First-principles data

With HSE06, we obtain for v_Y[0] in AgSnY2 (P4/mmm) (simulation box of 32 atoms) a density of electronic states g(E) within roughly 0.4 eV on either side of the Fermi level of 0.540 states/eV per atom.
Calculations on Ir substituting for Co in VCoPtPd (I-4m2) (1 in 8) with BEEF-vdW (remark: doubtful) yield a density of electronic states g(E) within roughly 0.4 eV on either side of the Fermi level of 1.026 states/eV per atom, a spin polarization P close to the Fermi level of -43.99 %, a total spin moment m_s of the cell of 3.406 Bohr magnetons and a max. atomic spin moment m_s of 1.439 Bohr magnetons.
With r²SCAN, we obtain for F substituting for O in La5B2N4O2 (P-1) (1 in 4) a density of electronic states g(E) within roughly 0.4 eV on either side of the Fermi level of 0.259 states/eV per atom.
Calculations on Al3Fe2Ru (P4/mmm) with TPSS yield a density of electronic states g(E) within roughly 0.4 eV on either side of the Fermi level of 0.780 states/eV per atom, a spin polarization P close to the Fermi level of -47.09 % and a max. atomic spin moment m_s of 1.606 Bohr magnetons.
Calculations on Ru_Rh (next to 12 Rh) in Rh7Ta (Fm-3m) (sublattice concentration 1/28) with r2SCAN+rVV10 yield a density of electronic states g(E) within roughly 0.4 eV on either side of the Fermi level of 0.946 states/eV per atom.
Calculations on Ga_Au (12-fold site) in Au5SbSi (P4/mmm) (sublattice concentration 1/20) with r2SCAN+SOC yield a density of electronic states g(E) within roughly 0.4 eV on either side of the Fermi level of 0.303 states/eV per atom.
With HSE06, we obtain for Sb_Pt in moncheite (platinum ditelluride) (sublattice concentration 1/9) a density of electronic states g(E) within roughly 0.4 eV on either side of the Fermi level of 0.288 states/eV per atom.
Calculations on Ag5Ge2O6 (P-31m) with HSE06 yield a density of electronic states g(E) within roughly 0.4 eV on either side of the Fermi level of 0.121 states/eV per atom.
With r²SCAN, we obtain for Hf_i[0] in Hf5Zn (P4/mmm) (simulation box of 24 atoms) a density of electronic states g(E) within roughly 0.4 eV on either side of the Fermi level of 1.036 states/eV per atom.
With HSE06, we obtain for Cu4Pd7Ti (P-3m1) a density of electronic states g(E) within roughly 0.4 eV on either side of the Fermi level of 0.356 states/eV per atom.
Calculations on Mg_i[0] in BaIn8Mg4 (C2/m) (simulation box of 26 atoms) with PBEsol (remark: doubtful) yield a density of electronic states g(E) within roughly 0.4 eV on either side of the Fermi level of 0.387 states/eV per atom.
With r2SCAN+SOC, we obtain for Zn substituting for Li in Li2CuAs (P-3m1) (1 in 36) a density of electronic states g(E) within roughly 0.4 eV on either side of the Fermi level of 0.071 states/eV per atom.
Calculations on Ag substituting for Cu in Pt4Cu2Al9 (P-1) (1 in 4) with r2SCAN+rVV10 yield a density of electronic states g(E) within roughly 0.4 eV on either side of the Fermi level of 0.201 states/eV per atom.
With rVV10, we obtain for Cu_Ni in MgNiSi (Pnma) (sublattice concentration 1/8) a density of electronic states g(E) within roughly 0.4 eV on either side of the Fermi level of 0.371 states/eV per atom.
With r2SCAN+D3(BJ)-ATM, we obtain for Cl_Se (site 1 of 6) in Mo3NbSe6Te2 (P1) (sublattice concentration 1/12) a density of electronic states g(E) within roughly 0.4 eV on either side of the Fermi level of 0.467 states/eV per atom.
With r2SCAN+SOC, we obtain for Zn_Al in AlCu2GaSc4 (R-3m) (sublattice concentration 1/4) a density of electronic states g(E) within roughly 0.4 eV on either side of the Fermi level of 0.654 states/eV per atom.